Relaxed structures from a DFT study of XeF2 adsorbed on GaN(0001), with NH2 on three in four of the top Ga atoms and NH3 on the rest

They can include metastable forms and reference structures, such as a clean host or a free molecule. Learned potentials proposed many of the starting structures, and made any amorphous part.

A slab (F2Ga48H36N60Xe), relaxed in r2SCAN+rVV10 with the first 57 atoms held:
147
Lattice="11.0056 0 0 -5.5028 9.5311 0 0 0 33" pbc="T T F"
H 1.828 0.011 5
H -0.904 1.588 5
H 1.828 3.165 5
H 7.331 3.188 5
H 4.598 4.766 5
H 7.33 6.342 5
H 1.827 6.365 5
H -0.904 7.942 5
H 1.828 9.52 5
N 7.339 0.003 6.02
N 4.586 1.588 5.954
N 10.085 1.588 6.02
N 1.836 3.18 6.02
N 7.339 3.174 6.02
N -0.917 4.766 5.954
N 4.582 4.766 6.02
N -3.667 6.357 6.02
N 1.836 6.351 6.02
N -0.921 7.942 6.02
N 4.586 7.943 5.954
N -3.667 9.528 6.02
Ga 3.708 0.068 6.603
Ga 0.917 1.588 6.64
Ga 6.341 1.589 6.604
Ga 3.708 3.109 6.603
Ga -1.795 3.245 6.604
Ga 0.839 4.766 6.603
Ga 6.42 4.766 6.64
Ga -1.795 6.286 6.603
Ga 3.708 6.422 6.603
Ga 0.917 7.943 6.64
Ga 6.342 7.943 6.603
Ga 3.708 9.463 6.604
N 3.668 0 8.56
N 9.171 0 8.56
N 0.917 1.589 8.56
N 6.42 1.589 8.56
N -1.834 3.177 8.56
N 3.668 3.177 8.56
N 0.917 4.766 8.56
N 6.42 4.766 8.56
N -1.834 6.354 8.56
N 3.668 6.354 8.56
N -4.586 7.943 8.56
N 0.917 7.943 8.56
Ga 1.834 0 9.198
Ga 7.337 0 9.198
Ga -0.917 1.589 9.198
Ga 4.586 1.589 9.198
Ga 1.834 3.177 9.198
Ga 7.337 3.177 9.198
Ga -0.917 4.766 9.198
Ga 4.586 4.766 9.198
Ga -3.668 6.354 9.198
Ga 1.834 6.354 9.198
Ga -0.917 7.943 9.198
Ga 4.586 7.943 9.198
N 1.836 0.004 11.145
N -0.912 1.587 11.138
N 4.585 1.587 11.147
N 1.83 3.172 11.137
N 7.337 3.184 11.138
N -0.919 4.767 11.147
N 4.593 4.764 11.137
N 1.831 6.36 11.136
N 7.335 6.354 11.144
N -0.916 7.941 11.145
N 4.588 7.944 11.146
N 1.828 9.529 11.137
Ga 9.164 0.005 11.779
Ga 0.917 1.588 11.805
Ga 6.426 1.594 11.782
Ga 3.664 3.182 11.779
Ga 9.171 3.17 11.783
Ga 0.924 4.767 11.779
Ga 6.422 4.766 11.806
Ga 3.666 6.347 11.774
Ga -1.839 6.357 11.793
Ga -4.579 7.947 11.79
Ga 0.916 7.944 11.803
Ga -1.833 9.526 11.795
N 9.156 0.004 13.719
N 0.916 1.587 13.745
N 6.431 1.602 13.724
N 3.661 3.185 13.718
N 9.175 3.163 13.725
N 0.928 4.768 13.717
N 6.423 4.768 13.746
N 3.665 6.343 13.711
N -1.844 6.351 13.747
N 0.914 7.943 13.742
N -4.582 7.954 13.743
N -1.827 9.525 13.75
Ga 4.592 1.603 14.291
Ga -0.908 4.755 14.286
Ga 4.574 7.939 14.274
Ga 1.841 0.015 14.413
Ga 7.321 0.002 14.392
Ga 10.092 1.575 14.395
Ga 1.831 3.179 14.397
Ga 7.346 3.189 14.403
Ga 4.586 4.763 14.394
Ga 1.839 6.356 14.392
Ga 7.321 6.358 14.41
Ga -0.91 7.928 14.408
N 7.195 0.083 16.307
N 1.991 0.164 16.311
N 10.064 1.433 16.314
N 4.647 1.706 16.282
N 1.727 3.199 16.309
N 7.485 3.272 16.319
N -0.847 4.671 16.278
N 4.623 4.67 16.306
N 1.908 6.442 16.307
N 7.122 6.411 16.31
N -0.844 7.732 16.31
N 4.463 7.945 16.261
H 4.696 2.713 16.538
H -0.002 4.123 16.538
H 3.568 7.481 16.516
H 8.073 0.468 16.648
H 5.483 1.192 16.602
H 1.831 2.22 16.591
H -1.714 4.21 16.595
H 5.414 5.257 16.585
H -0.768 5.623 16.645
H 1.005 6.834 16.585
H 4.486 8.933 16.558
H 3.787 1.299 16.659
H -0.076 1.807 16.693
H 9.351 2.069 16.666
H 7.35 2.343 16.711
H 2.551 3.642 16.707
H 6.694 3.795 16.687
H 3.823 5.153 16.703
H 1.888 5.507 16.705
H -3.678 7.318 16.712
H 5.248 7.423 16.658
H -1.74 7.489 16.715
H 1.681 8.667 16.677
H -2.808 9.071 16.687
H 7.625 5.709 16.84
H -0.464 8.514 16.833
H 1.158 0.053 16.88
F 5.625 9.058 18.862
Xe 3.772 9.49 19.513
F 7.446 0.37 20.183

A slab (F2Ga48H36N60Xe), relaxed in r2SCAN+rVV10 with the first 57 atoms held:
147
Lattice="11.0056 0 0 -5.5028 9.5311 0 0 0 33" pbc="T T F"
H 1.828 0.011 5
H -0.904 1.588 5
H 1.828 3.165 5
H 7.331 3.188 5
H 4.598 4.766 5
H 7.33 6.342 5
H 1.827 6.365 5
H -0.904 7.942 5
H 1.828 9.52 5
N 7.339 0.003 6.02
N 4.586 1.588 5.954
N 10.085 1.588 6.02
N 1.836 3.18 6.02
N 7.339 3.174 6.02
N -0.917 4.766 5.954
N 4.582 4.766 6.02
N -3.667 6.357 6.02
N 1.836 6.351 6.02
N -0.921 7.942 6.02
N 4.586 7.943 5.954
N -3.667 9.528 6.02
Ga 3.708 0.068 6.603
Ga 0.917 1.588 6.64
Ga 6.341 1.589 6.604
Ga 3.708 3.109 6.603
Ga -1.795 3.245 6.604
Ga 0.839 4.766 6.603
Ga 6.42 4.766 6.64
Ga -1.795 6.286 6.603
Ga 3.708 6.422 6.603
Ga 0.917 7.943 6.64
Ga 6.342 7.943 6.603
Ga 3.708 9.463 6.604
N 3.668 0 8.56
N 9.171 0 8.56
N 0.917 1.589 8.56
N 6.42 1.589 8.56
N -1.834 3.177 8.56
N 3.668 3.177 8.56
N 0.917 4.766 8.56
N 6.42 4.766 8.56
N -1.834 6.354 8.56
N 3.668 6.354 8.56
N -4.586 7.943 8.56
N 0.917 7.943 8.56
Ga 1.834 0 9.198
Ga 7.337 0 9.198
Ga -0.917 1.589 9.198
Ga 4.586 1.589 9.198
Ga 1.834 3.177 9.198
Ga 7.337 3.177 9.198
Ga -0.917 4.766 9.198
Ga 4.586 4.766 9.198
Ga -3.668 6.354 9.198
Ga 1.834 6.354 9.198
Ga -0.917 7.943 9.198
Ga 4.586 7.943 9.198
N 1.835 0.003 11.144
N -0.913 1.586 11.137
N 4.587 1.586 11.146
N 1.83 3.172 11.136
N 7.337 3.183 11.137
N -0.92 4.767 11.146
N 4.592 4.765 11.136
N 1.832 6.361 11.136
N 7.334 6.354 11.145
N -0.915 7.939 11.145
N 4.587 7.944 11.146
N 1.829 9.528 11.137
Ga 9.164 0.004 11.782
Ga 0.916 1.587 11.801
Ga 6.428 1.593 11.78
Ga 3.665 3.182 11.775
Ga 9.171 3.169 11.783
Ga 0.922 4.768 11.776
Ga 6.421 4.766 11.805
Ga 3.666 6.348 11.778
Ga -1.84 6.356 11.794
Ga -4.582 7.946 11.791
Ga 0.916 7.944 11.805
Ga -1.833 9.525 11.79
N 9.157 0.005 13.723
N 0.916 1.586 13.739
N 6.434 1.599 13.72
N 3.663 3.184 13.712
N 9.176 3.162 13.724
N 0.925 4.769 13.713
N 6.421 4.767 13.744
N 3.664 6.343 13.716
N -1.845 6.351 13.749
N 0.915 7.944 13.745
N -4.585 7.953 13.744
N -1.825 9.524 13.744
Ga 4.594 1.6 14.28
Ga -0.909 4.755 14.289
Ga 4.57 7.94 14.285
Ga 1.845 0.013 14.399
Ga 7.325 0.002 14.399
Ga 10.094 1.575 14.399
Ga 1.831 3.182 14.381
Ga 7.346 3.188 14.399
Ga 4.585 4.76 14.394
Ga 1.836 6.355 14.395
Ga 7.319 6.356 14.408
Ga -0.91 7.928 14.414
N 7.189 0.086 16.311
N 1.952 0.164 16.304
N 10.112 1.42 16.316
N 4.666 1.68 16.271
N 1.744 3.178 16.296
N 7.48 3.278 16.312
N -0.853 4.665 16.281
N 4.606 4.66 16.31
N 1.902 6.426 16.307
N 7.11 6.401 16.31
N -0.856 7.734 16.313
N 4.458 7.93 16.277
H 1.865 2.188 16.531
H 4.691 2.684 16.537
H -0.011 4.122 16.549
H 3.563 7.467 16.535
H 5.522 1.18 16.573
H -1.72 4.197 16.595
H 5.401 5.236 16.597
H 1.007 6.831 16.594
H 5.245 7.389 16.646
H 4.484 8.912 16.595
H 8.059 0.436 16.703
H 3.833 1.237 16.657
H -0.061 1.886 16.669
H 9.354 1.972 16.708
H 7.381 2.344 16.703
H 2.575 3.621 16.679
H 6.671 3.771 16.681
H 3.809 5.162 16.693
H 1.871 5.491 16.704
H -0.779 5.615 16.655
H -3.649 7.297 16.712
H -1.751 7.472 16.707
H 1.619 8.677 16.691
H -2.883 9.068 16.735
H 1.065 0.063 16.785
H 7.607 5.682 16.825
H -0.514 8.523 16.852
F 3.649 0.074 18.863
Xe 2.495 1.599 19.496
F 1.367 3.104 20.143

A slab (F2Ga48H36N60Xe), relaxed in r2SCAN+rVV10 with the first 57 atoms held:
147
Lattice="11.0056 0 0 -5.5028 9.5311 0 0 0 33" pbc="T T F"
H 1.828 0.011 5
H -0.904 1.588 5
H 1.828 3.165 5
H 7.331 3.188 5
H 4.598 4.766 5
H 7.33 6.342 5
H 1.827 6.365 5
H -0.904 7.942 5
H 1.828 9.52 5
N 7.339 0.003 6.02
N 4.586 1.588 5.954
N 10.085 1.588 6.02
N 1.836 3.18 6.02
N 7.339 3.174 6.02
N -0.917 4.766 5.954
N 4.582 4.766 6.02
N -3.667 6.357 6.02
N 1.836 6.351 6.02
N -0.921 7.942 6.02
N 4.586 7.943 5.954
N -3.667 9.528 6.02
Ga 3.708 0.068 6.603
Ga 0.917 1.588 6.64
Ga 6.341 1.589 6.604
Ga 3.708 3.109 6.603
Ga -1.795 3.245 6.604
Ga 0.839 4.766 6.603
Ga 6.42 4.766 6.64
Ga -1.795 6.286 6.603
Ga 3.708 6.422 6.603
Ga 0.917 7.943 6.64
Ga 6.342 7.943 6.603
Ga 3.708 9.463 6.604
N 3.668 0 8.56
N 9.171 0 8.56
N 0.917 1.589 8.56
N 6.42 1.589 8.56
N -1.834 3.177 8.56
N 3.668 3.177 8.56
N 0.917 4.766 8.56
N 6.42 4.766 8.56
N -1.834 6.354 8.56
N 3.668 6.354 8.56
N -4.586 7.943 8.56
N 0.917 7.943 8.56
Ga 1.834 0 9.198
Ga 7.337 0 9.198
Ga -0.917 1.589 9.198
Ga 4.586 1.589 9.198
Ga 1.834 3.177 9.198
Ga 7.337 3.177 9.198
Ga -0.917 4.766 9.198
Ga 4.586 4.766 9.198
Ga -3.668 6.354 9.198
Ga 1.834 6.354 9.198
Ga -0.917 7.943 9.198
Ga 4.586 7.943 9.198
N 1.836 0.004 11.143
N -0.912 1.587 11.137
N 4.585 1.586 11.146
N 1.828 3.173 11.136
N 7.337 3.183 11.137
N -0.919 4.767 11.148
N 4.592 4.764 11.136
N 1.831 6.36 11.136
N 7.335 6.354 11.143
N -0.915 7.939 11.145
N 4.587 7.944 11.146
N 1.827 9.528 11.137
Ga 9.163 0.006 11.778
Ga 0.916 1.588 11.805
Ga 6.426 1.593 11.781
Ga 3.662 3.18 11.774
Ga 9.171 3.17 11.782
Ga 0.923 4.768 11.78
Ga 6.423 4.766 11.8
Ga 3.665 6.349 11.774
Ga -1.84 6.356 11.794
Ga -4.58 7.947 11.788
Ga 0.916 7.943 11.805
Ga -1.833 9.525 11.792
N 9.153 0.008 13.716
N 0.917 1.587 13.744
N 6.429 1.6 13.722
N 3.659 3.182 13.711
N 9.175 3.163 13.723
N 0.927 4.769 13.72
N 6.425 4.768 13.738
N 3.665 6.345 13.713
N -1.847 6.35 13.749
N 0.916 7.943 13.745
N -4.583 7.955 13.74
N -1.826 9.523 13.746
Ga 4.59 1.601 14.286
Ga -0.91 4.754 14.291
Ga 4.572 7.946 14.27
Ga 1.843 0.014 14.408
Ga 7.322 0.004 14.398
Ga 10.092 1.577 14.398
Ga 1.832 3.18 14.399
Ga 7.346 3.188 14.397
Ga 4.588 4.757 14.375
Ga 1.84 6.355 14.397
Ga 7.316 6.357 14.407
Ga -0.911 7.927 14.407
N 7.176 0.075 16.312
N 1.984 0.154 16.309
N 10.087 1.412 16.31
N 4.633 1.694 16.276
N 1.693 3.173 16.304
N 7.465 3.285 16.311
N -0.858 4.655 16.28
N 4.624 4.656 16.286
N 1.908 6.442 16.316
N 7.096 6.404 16.311
N -0.848 7.728 16.309
N 4.468 7.967 16.257
H 4.679 2.699 16.535
H -0.017 4.096 16.536
H 3.576 7.499 16.51
H 5.473 1.181 16.591
H 3.773 1.282 16.646
H 1.829 2.199 16.585
H -1.729 4.196 16.592
H 5.375 5.294 16.565
H 1.004 6.839 16.588
H 5.263 7.439 16.626
H 4.488 8.957 16.563
H 8.036 0.45 16.704
H -0.084 1.859 16.682
H 9.334 1.973 16.699
H 7.367 2.353 16.706
H 6.642 3.771 16.66
H 3.781 5.082 16.657
H 1.881 5.516 16.732
H -0.773 5.6 16.662
H -3.666 7.298 16.72
H -1.741 7.468 16.71
H 1.645 8.659 16.677
H -2.849 9.04 16.709
H 1.124 0.083 16.842
H 2.441 3.664 16.782
H 7.584 5.679 16.826
H -0.489 8.521 16.829
F 2.698 4.81 19.091
Xe 4.042 6.263 19.373
F 5.396 7.718 19.615

A slab (F2Ga48H36N60Xe), relaxed in r2SCAN+rVV10 with the first 57 atoms held:
147
Lattice="11.0056 0 0 -5.5028 9.5311 0 0 0 33" pbc="T T F"
H 1.828 0.011 5
H -0.904 1.588 5
H 1.828 3.165 5
H 7.331 3.188 5
H 4.598 4.766 5
H 7.33 6.342 5
H 1.827 6.365 5
H -0.904 7.942 5
H 1.828 9.52 5
N 7.339 0.003 6.02
N 4.586 1.588 5.954
N 10.085 1.588 6.02
N 1.836 3.18 6.02
N 7.339 3.174 6.02
N -0.917 4.766 5.954
N 4.582 4.766 6.02
N -3.667 6.357 6.02
N 1.836 6.351 6.02
N -0.921 7.942 6.02
N 4.586 7.943 5.954
N -3.667 9.528 6.02
Ga 3.708 0.068 6.603
Ga 0.917 1.588 6.64
Ga 6.341 1.589 6.604
Ga 3.708 3.109 6.603
Ga -1.795 3.245 6.604
Ga 0.839 4.766 6.603
Ga 6.42 4.766 6.64
Ga -1.795 6.286 6.603
Ga 3.708 6.422 6.603
Ga 0.917 7.943 6.64
Ga 6.342 7.943 6.603
Ga 3.708 9.463 6.604
N 3.668 0 8.56
N 9.171 0 8.56
N 0.917 1.589 8.56
N 6.42 1.589 8.56
N -1.834 3.177 8.56
N 3.668 3.177 8.56
N 0.917 4.766 8.56
N 6.42 4.766 8.56
N -1.834 6.354 8.56
N 3.668 6.354 8.56
N -4.586 7.943 8.56
N 0.917 7.943 8.56
Ga 1.834 0 9.198
Ga 7.337 0 9.198
Ga -0.917 1.589 9.198
Ga 4.586 1.589 9.198
Ga 1.834 3.177 9.198
Ga 7.337 3.177 9.198
Ga -0.917 4.766 9.198
Ga 4.586 4.766 9.198
Ga -3.668 6.354 9.198
Ga 1.834 6.354 9.198
Ga -0.917 7.943 9.198
Ga 4.586 7.943 9.198
N 1.836 0.004 11.146
N -0.911 1.584 11.137
N 4.585 1.587 11.148
N 1.831 3.172 11.137
N 7.336 3.183 11.137
N -0.919 4.766 11.146
N 4.592 4.763 11.136
N 1.832 6.361 11.136
N 7.333 6.354 11.144
N -0.916 7.941 11.143
N 4.588 7.944 11.146
N 1.829 9.529 11.137
Ga 9.165 0.004 11.781
Ga 0.917 1.588 11.805
Ga 6.426 1.593 11.783
Ga 3.664 3.182 11.781
Ga 9.17 3.167 11.778
Ga 0.923 4.766 11.775
Ga 6.421 4.766 11.806
Ga 3.669 6.348 11.775
Ga -1.841 6.357 11.789
Ga -4.581 7.947 11.793
Ga 0.915 7.945 11.8
Ga -1.833 9.526 11.794
N 9.156 0.003 13.723
N 0.918 1.588 13.746
N 6.431 1.599 13.724
N 3.66 3.185 13.721
N 9.174 3.158 13.717
N 0.926 4.768 13.714
N 6.422 4.767 13.745
N 3.67 6.344 13.712
N -1.846 6.351 13.741
N 0.913 7.947 13.738
N -4.583 7.955 13.747
N -1.824 9.523 13.75
Ga 4.592 1.601 14.292
Ga -0.913 4.753 14.271
Ga 4.573 7.941 14.287
Ga 1.845 0.015 14.407
Ga 7.323 0.003 14.398
Ga 10.092 1.574 14.398
Ga 1.83 3.182 14.398
Ga 7.346 3.187 14.399
Ga 4.585 4.762 14.401
Ga 1.841 6.361 14.375
Ga 7.321 6.355 14.407
Ga -0.91 7.924 14.408
N 7.179 0.058 16.312
N 1.985 0.169 16.31
N 10.103 1.411 16.312
N 4.655 1.696 16.282
N 1.721 3.197 16.316
N 7.494 3.268 16.311
N 4.665 4.644 16.305
N -0.88 4.652 16.259
N 1.909 6.446 16.285
N 7.128 6.41 16.308
N -0.84 7.713 16.312
N 4.467 7.932 16.277
H 4.723 2.703 16.537
H -0.029 4.113 16.512
H 3.573 7.469 16.535
H 5.489 1.169 16.592
H 1.831 2.215 16.587
H -1.748 4.173 16.564
H 5.439 5.251 16.584
H -0.821 5.603 16.632
H 0.98 6.774 16.564
H 4.491 8.915 16.593
H 8.035 0.441 16.706
H 3.795 1.3 16.666
H -0.066 1.858 16.677
H 9.35 1.971 16.705
H 7.385 2.336 16.702
H 2.538 3.637 16.731
H 6.691 3.768 16.682
H 1.968 5.504 16.657
H -3.656 7.317 16.701
H 5.252 7.392 16.65
H -1.736 7.48 16.722
H 1.669 8.634 16.661
H -2.841 9.061 16.709
H 1.12 0.075 16.83
H 3.867 5.042 16.789
H 7.624 5.707 16.844
H -0.453 8.497 16.825
F 2.767 4.687 19.05
Xe 0.839 5.111 19.373
F -1.094 5.545 19.66

A slab (F2Ga48H36N60Xe), relaxed in r2SCAN+rVV10 with the first 57 atoms held:
147
Lattice="11.0056 0 0 -5.5028 9.5311 0 0 0 33" pbc="T T F"
H 1.828 0.011 5
H -0.904 1.588 5
H 1.828 3.165 5
H 7.331 3.188 5
H 4.598 4.766 5
H 7.33 6.342 5
H 1.827 6.365 5
H -0.904 7.942 5
H 1.828 9.52 5
N 7.339 0.003 6.02
N 4.586 1.588 5.954
N 10.085 1.588 6.02
N 1.836 3.18 6.02
N 7.339 3.174 6.02
N -0.917 4.766 5.954
N 4.582 4.766 6.02
N -3.667 6.357 6.02
N 1.836 6.351 6.02
N -0.921 7.942 6.02
N 4.586 7.943 5.954
N -3.667 9.528 6.02
Ga 3.708 0.068 6.603
Ga 0.917 1.588 6.64
Ga 6.341 1.589 6.604
Ga 3.708 3.109 6.603
Ga -1.795 3.245 6.604
Ga 0.839 4.766 6.603
Ga 6.42 4.766 6.64
Ga -1.795 6.286 6.603
Ga 3.708 6.422 6.603
Ga 0.917 7.943 6.64
Ga 6.342 7.943 6.603
Ga 3.708 9.463 6.604
N 3.668 0 8.56
N 9.171 0 8.56
N 0.917 1.589 8.56
N 6.42 1.589 8.56
N -1.834 3.177 8.56
N 3.668 3.177 8.56
N 0.917 4.766 8.56
N 6.42 4.766 8.56
N -1.834 6.354 8.56
N 3.668 6.354 8.56
N -4.586 7.943 8.56
N 0.917 7.943 8.56
Ga 1.834 0 9.198
Ga 7.337 0 9.198
Ga -0.917 1.589 9.198
Ga 4.586 1.589 9.198
Ga 1.834 3.177 9.198
Ga 7.337 3.177 9.198
Ga -0.917 4.766 9.198
Ga 4.586 4.766 9.198
Ga -3.668 6.354 9.198
Ga 1.834 6.354 9.198
Ga -0.917 7.943 9.198
Ga 4.586 7.943 9.198
N 1.829 0.007 11.136
N -0.912 1.595 11.141
N 4.589 1.582 11.14
N 1.832 3.174 11.141
N 7.339 3.177 11.144
N -0.914 4.766 11.148
N 4.59 4.768 11.142
N -3.668 6.353 11.135
N 1.83 6.353 11.142
N -0.911 7.938 11.137
N 4.583 7.947 11.144
N 1.833 9.524 11.142
Ga 9.172 0.014 11.787
Ga 0.916 1.591 11.81
Ga 6.424 1.582 11.781
Ga -1.829 3.179 11.796
Ga 3.667 3.171 11.77
Ga 0.921 4.762 11.803
Ga 6.427 4.769 11.784
Ga -1.835 6.355 11.791
Ga 3.661 6.358 11.778
Ga -4.581 7.945 11.777
Ga 0.918 7.937 11.807
Ga -1.84 9.519 11.775
N 9.176 0.023 13.726
N 0.919 1.595 13.749
N 6.423 1.575 13.733
N -1.834 3.182 13.747
N 3.682 3.17 13.711
N 0.927 4.759 13.75
N 6.428 4.767 13.732
N -1.843 6.358 13.726
N 3.667 6.359 13.731
N -4.582 7.942 13.713
N 0.921 7.932 13.747
N -1.846 9.517 13.709
Ga 4.578 1.568 14.286
Ga 7.344 3.173 14.348
Ga 4.589 4.771 14.293
Ga 4.59 7.963 14.292
Ga 1.824 0.002 14.39
Ga -0.902 1.601 14.442
Ga 1.842 3.177 14.421
Ga -0.908 4.772 14.366
Ga -3.671 6.36 14.398
Ga 1.833 6.351 14.431
Ga -0.916 7.937 14.39
Ga 1.845 9.513 14.396
N 6.876 2.959 16.24
N 1.924 0.021 16.301
N 4.531 1.315 16.281
N 10.074 1.512 16.341
N 2.18 3.195 16.285
N 4.509 4.612 16.271
N -1.018 4.901 16.293
N 1.974 6.417 16.333
N 7.108 6.405 16.299
N -0.905 7.817 16.292
N 4.584 7.997 16.281
N 1.764 9.518 16.311
H 3.585 4.059 16.441
H 3.664 0.774 16.492
H 5.371 0.776 16.54
H 6.962 1.979 16.515
H 5.329 4.034 16.523
H -0.949 5.913 16.501
H 2.331 2.243 16.601
H -1.951 4.624 16.585
H 3.718 7.54 16.609
H 5.433 7.494 16.593
H 1.813 8.552 16.633
H 4.611 8.987 16.584
H 8.113 0.396 16.701
H 1.158 0.563 16.694
H 9.236 1.958 16.708
H 2.149 5.493 16.717
H 6.952 5.479 16.683
H 1.071 6.652 16.738
H -1.721 8.248 16.714
H -0.121 8.309 16.706
H -3.728 8.616 16.671
H -0.214 2.085 16.794
H 4.527 2.164 16.832
H 4.514 5.462 16.82
H -3.048 6.703 16.77
H 1.423 3.513 16.925
H -0.37 4.343 17.045
F 7.686 3.585 17.286
F 0.255 3.709 18.005
Xe -1.937 6.012 19.728

A slab (F2Ga48H36N60Xe), relaxed in r2SCAN+rVV10 with the first 57 atoms held:
147
Lattice="11.0056 0 0 -5.5028 9.5311 0 0 0 33" pbc="T T F"
H 1.828 0.011 5
H -0.904 1.588 5
H 1.828 3.165 5
H 7.331 3.188 5
H 4.598 4.766 5
H 7.33 6.342 5
H 1.827 6.365 5
H -0.904 7.942 5
H 1.828 9.52 5
N 7.339 0.003 6.02
N 4.586 1.588 5.954
N 10.085 1.588 6.02
N 1.836 3.18 6.02
N 7.339 3.174 6.02
N -0.917 4.766 5.954
N 4.582 4.766 6.02
N -3.667 6.357 6.02
N 1.836 6.351 6.02
N -0.921 7.942 6.02
N 4.586 7.943 5.954
N -3.667 9.528 6.02
Ga 3.708 0.068 6.603
Ga 0.917 1.588 6.64
Ga 6.341 1.589 6.604
Ga 3.708 3.109 6.603
Ga -1.795 3.245 6.604
Ga 0.839 4.766 6.603
Ga 6.42 4.766 6.64
Ga -1.795 6.286 6.603
Ga 3.708 6.422 6.603
Ga 0.917 7.943 6.64
Ga 6.342 7.943 6.603
Ga 3.708 9.463 6.604
N 3.668 0 8.56
N 9.171 0 8.56
N 0.917 1.589 8.56
N 6.42 1.589 8.56
N -1.834 3.177 8.56
N 3.668 3.177 8.56
N 0.917 4.766 8.56
N 6.42 4.766 8.56
N -1.834 6.354 8.56
N 3.668 6.354 8.56
N -4.586 7.943 8.56
N 0.917 7.943 8.56
Ga 1.834 0 9.198
Ga 7.337 0 9.198
Ga -0.917 1.589 9.198
Ga 4.586 1.589 9.198
Ga 1.834 3.177 9.198
Ga 7.337 3.177 9.198
Ga -0.917 4.766 9.198
Ga 4.586 4.766 9.198
Ga -3.668 6.354 9.198
Ga 1.834 6.354 9.198
Ga -0.917 7.943 9.198
Ga 4.586 7.943 9.198
N 1.833 0.006 11.146
N 4.586 1.587 11.149
N 10.091 1.58 11.139
N 1.84 3.17 11.134
N 7.328 3.183 11.143
N -0.907 4.745 11.127
N 4.598 4.772 11.143
N 1.829 6.363 11.141
N 7.329 6.356 11.137
N 4.585 7.945 11.149
N -0.915 7.952 11.14
N 1.83 9.525 11.144
Ga -1.827 6.338 11.715
Ga 3.662 0.007 11.796
Ga 9.164 0.001 11.799
Ga 0.915 1.595 11.804
Ga 6.424 1.586 11.798
Ga 3.674 3.187 11.787
Ga 9.164 3.162 11.778
Ga 0.931 4.759 11.775
Ga 6.426 4.771 11.817
Ga 3.664 6.352 11.79
Ga 0.914 7.946 11.81
Ga -4.587 7.952 11.789
N -1.808 6.309 13.627
N 9.156 -0.001 13.745
N 0.915 1.603 13.742
N 6.428 1.585 13.735
N 3.682 3.2 13.719
N 9.161 3.153 13.712
N 0.932 4.756 13.708
N 3.655 6.354 13.726
N -4.577 7.959 13.748
N 3.66 -0.001 13.77
N 6.454 4.798 13.781
N 0.885 7.943 13.769
Ga 4.597 1.611 14.336
Ga -0.911 4.729 14.268
Ga -3.599 6.387 14.315
Ga -0.959 7.898 14.3
Ga 4.575 7.941 14.321
Ga 1.823 0.041 14.428
Ga 10.088 1.583 14.406
Ga 1.848 3.189 14.398
Ga 7.342 3.171 14.429
Ga 4.601 4.785 14.422
Ga 1.824 6.346 14.404
Ga 1.824 9.528 14.442
N -0.765 4.627 16.238
N -2.959 6.912 16.177
N -1.593 7.463 16.173
N 10.075 1.489 16.311
N 4.596 1.869 16.272
N 7.171 3.096 16.297
N 2.021 3.199 16.296
N 4.704 5.031 16.304
N 1.566 6.312 16.287
N 4.516 7.81 16.297
N 1.87 9.331 16.325
N -3.764 9.494 16.329
H -0.502 3.659 16.41
H -3.526 7.752 16.448
H 5.45 2.422 16.479
H 3.778 2.457 16.49
H 0.064 5.218 16.481
H 4.614 6.778 16.52
H -0.987 6.756 16.581
H 1.582 7.28 16.616
H 3.6 8.155 16.603
H 0.929 0.415 16.732
H -0.114 1.908 16.741
H 9.282 1.992 16.699
H 7.359 2.183 16.691
H 1.794 2.323 16.749
H 5.543 4.578 16.663
H 8.068 0.356 16.808
H 1.599 3.949 16.825
H 3.933 4.562 16.773
H 2.315 5.856 16.798
H 5.233 8.361 16.76
H 0.997 9.387 16.848
H 2.556 0.181 16.894
H 4.574 1.015 16.887
H 7.58 3.809 16.91
H -1.575 4.813 16.908
H -1.473 8.299 16.903
H -2.98 6.155 16.963
F -1.059 9.281 17.716
F -2.713 5.105 17.853
Xe 0.048 6.449 19.725
